At the DFT (r2SCAN) level, SrBiSeS (R3m) shows a formation enthalpy of -1.13 eV/atom.

According to hybrid DFT (HSE06), ordered In0.4Ga0.6P (Cm) (ε_[010] = -1.2%, uniaxial) has a volume of 22.2 Å³/atom.

At the hybrid DFT (HSE06) level, Cd2SiGeP3Sb (P1) shows a calculated bandgap of 1.39 eV.

At the hybrid DFT (HSE06) level, BaSrLa2N2O2 (R3m) (ordered R3m structure with 20% unlike-atom pairs) shows an E − E(R3m order, 40% unlike pairs) of 0.782 meV atom⁻¹.

At the DFT-PBEsol level, Rb3CrO8 (I-42m) (fixed K3CrO8 cell) shows a net magnetic moment μ of 0.08 μB per atom.

According to hybrid DFT (HSE06), Ga2Al2PSb3 (P1) (P1 order with 42% unlike pairs) has a volume of 26.7 Å³/atom.

At the EAM (force field) level, PdAu6Al (P4/mmm) shows a Hill-averaged shear modulus G_H of 29.61 GPa, an aggregate Young's modulus Y (VRH) of 83.39 GPa, a C11 of 174.5 GPa, a C12 of 139.9 GPa, a C13 of 140.0 GPa and a C33 of 172.8 GPa.

According to DFT (r2SCAN), Pt5CuP (P4/mmm) has a formation enthalpy of -0.28 eV/atom.

According to PBEsol+DMFT, LiCo2SbSe4 (I-42m) (biaxially strained by -1% in the (001) plane) has a largest screened d-shell local moment in the paramagnetic phase of 1.201 μ_B, a max. d-shell μ_inst of 1.762 μ_B and a m*/m_band of 2.839.

According to DFT (LDA), Sn2ZrSeTe5 (P3m1) (remark: doubtful: it includes the strain energy of another functional's geometry) has a formation enthalpy of -0.38 eV/atom.

According to hybrid DFT (HSE06), Ba3ZnSe4 (R-3c) has a formation enthalpy of -1.91 eV/atom.

According to r2SCAN-L, chlorine (Pbca) has an electron effective mass m* of 3.17 m₀.

According to PET-OMat-S (machine-learned potential), Co4Pd3 (I4/mmm) has a bulk modulus B of 171 GPa.

According to hybrid DFT (HSE06), tetragonal Ruddlesden–Popper Ca3Mn2O7 (remark: not the ground state; doubtful: it includes the strain energy of another functional's geometry) has a formation enthalpy of -2.40 eV/atom.

At the DFT-PBEsol level, Cd3SnSe3Te (Amm2) shows an electronic density of states near the Fermi level (within about 0.2 eV) of 0.172 states/eV per atom, a Hill-averaged shear modulus G_H of 27.72 GPa, an aggregate Young's modulus Y (VRH) of 72.56 GPa, a Hill-averaged Poisson ratio of 0.309, a polycrystalline P-wave velocity of 3.791 km/s and a shear sound speed (polycrystalline) of 1.993 km/s.

At the DFT-PBEsol level, NbW4Cr5 (P4/mmm) shows a formation enthalpy of 0.03 eV/atom.

According to hybrid DFT (HSE06), Ca2VO4 (Pbam) (in the ferromagnetic phase) has a net magnetic moment μ of 0.14 μB per atom.

At the DFT (r2SCAN) level, LaY3As4 (Cmmm) shows an electronic density of states near the Fermi level (within about 0.2 eV) of 0.065 states/eV per atom.

According to MACE-MPA-0 (machine-learned potential), HfSnSe4 (C2/m) (remark: doubtful: it includes the strain energy of another functional's geometry) has a formation enthalpy of -0.80 eV/atom.

According to vdW-DF2, Sc2ZnSb4 (P-4m2) (biaxially strained by -1.6% in the (001) plane) (remark: doubtful) has an E(ε) − E(0) of 4.032 meV atom⁻¹.

At the hybrid DFT (HSE06) level, cerium orthovanadate (I4_1/a) shows a max. atomic spin moment m_s of 0.930 μ_B.

At the r2SCAN+rVV10 level, Ti3Pt12Cu (P4/mmm) shows a formation enthalpy of -0.76 eV/atom.

At the r2SCAN+D3(BJ) level, Ta3MoSe8 (Imm2) (ε_[100] = -1%, uniaxial) shows a lattice parameter along the a axis of 3.383 Å, a b lattice parameter of 25.84 Å, a unit-cell edge length c of 5.945 Å, a mass density of 8.117 g cm⁻³, a mean nearest-neighbor separation of 2.567 Å and a shortest bond length from Mo to its first coordination sphere of 2.546 Å.

At the MACE-MPA-0 (machine-learned potential) level, AuAlSe2 (I-42d) shows a formation enthalpy of -0.48 eV/atom.

According to hybrid DFT (HSE06), Ag4IrNiAl6 (P4mm) (remark: doubtful: it includes the strain energy of another functional's geometry) has a formation enthalpy of -0.31 eV/atom.

At the MACE-MPA-0 (machine-learned potential) level, Y2PtZnO6 (R-3) shows a Hill-averaged shear modulus G_H of 40.14 GPa, an aggregate Young's modulus Y (VRH) of 107.6 GPa, a C11 of 230.3 GPa, a C12 of 136.7 GPa, a C13 of 72.22 GPa and a C33 of 108.7 GPa.

According to DFT-PBEsol, NbMo5 (P-3m1) has a calculated bandgap of 0.00 eV.

At the v2-sregTM level, Ba2In7Sn (P-4m2) (-1.5% uniaxial strain along [110], other dimensions held) shows a calculated bandgap of 0.00 eV.

At the vdW-DF-C09 level, Ge7S2SeTe4 (R3m) (remark: doubtful: the gap is so narrow that the bands may be inverted) shows a m_h* (harmonic average over directions) of 0.286 m₀.

According to DFT (r2SCAN), Sc3RhCo2 (I4/mmm) (ordered I4/mmm structure with 67% unlike-atom pairs) (remark: doubtful: it includes the strain energy of another functional's geometry) has an energy per atom referenced to the P4/mmm atomic arrangement of -30.39 meV atom⁻¹.

According to N12, Zr3PdSi3 (C2/m) (remark: doubtful: it includes the strain energy of another functional's geometry) has a formation enthalpy of -1.17 eV/atom.

At the DFT-PBEsol level, Hf3IrPdIn3 (P-6) (biaxially strained by +2% in the (11-20) plane) (remark: doubtful) shows an E(ε) − E(0) of 9.293 meV atom⁻¹.